DFT results

α-cristobalite SiO2(101) with 4.9 single silanols per nm², reaction O-AlCl2* + H2O2 → O-AlCl(OOH)* + HCl (co-reactant's ligand exchange; following O-H* + AlCl3 → O-AlCl2* + HCl; the grafted Al is bonded to one O and one OH of the surface), 1.63 nm² cell by transition-state theory on HSE06-D3(BJ)//r²SCAN+rVV10 (remark: r2SCAN+rVV10 missed its lab check on barriers; a higher saddle may lie on the way) -> log10 reaction rate (s⁻¹ per free site, from the gas, 1 Torr, 200 °C) -3.3, log10 reaction rate (s⁻¹ per free site, from the gas, 1 Torr, 300 °C) -2.5, log10 reaction rate (s⁻¹ per free site, from the gas, 1 Torr, 400 °C) -1.9, log_10 k(100 °C) for barrier crossing by the adsorbed reactant (k in s⁻¹) -4.7, log_10 k(200 °C) for barrier crossing by the adsorbed reactant (k in s⁻¹) -1.1, log_10 k(300 °C) for barrier crossing by the adsorbed reactant (k in s⁻¹) 1.3
silicon (100) surface in the 2×1 reconstruction with one bromine atom at each end of every dimer, etch step (*Si)2SiBr2 + H2O(g) → (*Si)SiBr2(OH) + *SiH (H2O breaking the Si-Si back bond; once the site has reacted with 1 Br2), simulation box with 1.18 nm² in-plane area by transition-state theory on r²SCAN+rVV10 (remark: this method missed its lab check on barriers; includes the strain of a crowded layer; one ligand starts as a bridge to another atom; other bonds change too) -> log10 reaction rate (s⁻¹ per free site, from gas, 1 Torr, 25 °C) -5.0, log10 reaction rate (s⁻¹ per free site, from gas, 1 Torr, 250 °C) -2.5, log10 reaction rate (s⁻¹ per free site, from gas, 1 Torr, 600 °C) -1.0, log10 of the forward rate constant (s⁻¹) at 25 °C, starting from the adsorbed reactant 0.9, log10 of the forward rate constant (s⁻¹) at 250 °C, starting from the adsorbed reactant 4.8
clean adatom-covered Ge(111)-(2×2) surface, reaction GeH3CH3(g) → GeH2CH3* + H* (dissociative adsorption; GeH2CH3 goes to the Ge rest atom and H to the Ge adatom) at an adatom and the nearest rest atom (bare Ge and bare Ge), slab model with a 1.66 nm² lateral cell by transition-state theory on HSE06-D3(BJ)//r²SCAN+rVV10 (remark: r2SCAN+rVV10 missed its lab check on barriers; a lower path may exist) -> base-10 logarithm of the per-site rate (s⁻¹, per free site) of barrier crossing from the gas at 1 Torr and 300 °C -1.7, base-10 logarithm of the per-site rate (s⁻¹, per free site) of barrier crossing from the gas at 1 Torr and 400 °C -1.3, base-10 logarithm of the per-site rate (s⁻¹, per free site) of barrier crossing from the gas at 1 Torr and 500 °C -0.9, base-10 logarithm of the rate constant (s⁻¹) at 300 °C, with the adsorbed state as the initial state 4.6, base-10 logarithm of the rate constant (s⁻¹) at 400 °C, with the adsorbed state as the initial state 5.5, base-10 logarithm of the rate constant (s⁻¹) at 500 °C, with the adsorbed state as the initial state 6.2